First-principles data

According to rev-vdW-DF2, BiSb3S2Te4 in Pm has an E_form of -0.21 eV atom⁻¹.